Computed values

hexagonal Cs3Ga2F9 [#194], at 300 kelvin
functional: r2SCAN
lattice component of thermal conductivity (κl): 0.91 W/(m K)
lattice thermal conductivity without isotope scattering: 0.91 W/(m K)
lattice thermal conductivity including grain-boundary scattering (100 nm grains): 0.82 W/(m K)
lattice thermal diffusivity: 0.46 mm²/s
heat capacity at constant volume (Cv): 2.00 MJ/(m³ K)
mode-heat-capacity-weighted average anharmonic linewidth as a percentage of frequency: 7.6

Sb2SeS2 [R-3m], holes
functional: HSE06+SOC
largest ratio of power factor to scattering time at 300 K: 29 ×10¹⁰ W/(m K² s)
largest ratio of power factor to scattering time at 600 K: 71 ×10¹⁰ W/(m K² s)
largest ratio of power factor to scattering time at 900 K: 100 ×10¹⁰ W/(m K² s)

tetragonal VSbO4 [#109]
functional: r2SCAN+U and HSE06
C11: 464 GPa
C12: 15.3 GPa
C13: 143 GPa
C33: 442 GPa
C44: 105 GPa
C66: 48.4 GPa

hexagonal CrCoGe [#194]
functional: PBEsol
ρ(300 K): 48 μΩ·cm

monoclinic GeAsSe [#12], mobile electrons
functional: HSE06+SOC
Seebeck coefficient α for a doping density of 1e+18/cm³ at 900 K: -626 μV K⁻¹
Seebeck coefficient α for a doping density of 1e+19/cm³ at 900 K: -484 μV K⁻¹
Seebeck coefficient α for a doping density of 1e+20/cm³ at 900 K: -289 μV K⁻¹
Seebeck coefficient α for a doping density of 1e+21/cm³ at 900 K: -109 μV K⁻¹

monoclinic Ca2Cu2HfS5 [#12]
functional: r2SCAN
average on-site harmonic force constant for calcium: 63 N/m
average on-site harmonic force constant for copper: 71 N/m
average on-site harmonic force constant for hafnium: 148 N/m
average on-site harmonic force constant for sulfur: 123 N/m

Ti3AuC [Pm-3m]
functional: r2SCAN
Drude plasma frequency: 2.8 eV
root mean square electron velocity on the Fermi surface: 0.35 ×10⁶ m/s
spin-summed Fermi-level DOS: 0.36 per eV per atom
electron–phonon coupling constant λ: 0.20
electron–phonon transport coupling constant λtr: 0.24
energy below which phonons contribute 50% of the transport coupling constant λtr: 26 meV

tetragonal Y2IrAl4Ge2 [#139]
functional: PBEsol+SOC
electron–phonon coupling constant λ: 0.17
Σλ_ν/λ for the three lowest phonon branches (ν = 1–3): 18 %
superconducting transition temperature: 0.00 K
Tc (anisotropic): 0.00 K
electronic specific heat coefficient γ including electron-phonon enhancement: 4.8 mJ/(K² mol of formula units)
spin-summed Fermi-level DOS: 0.19 per eV per atom